Calculations on TiTa5Ge3 in R3 (+1.6% biaxial strain in the (0001) plane, other dimensions held) with HSE06 hybrid DFT yield a density of states within about 0.2 eV of the Fermi level of 0.343 states/eV per atom, an energy relative to the unstrained cell of 9.315 meV/atom and a mean in-plane stress, positive in tension of 4.951 GPa.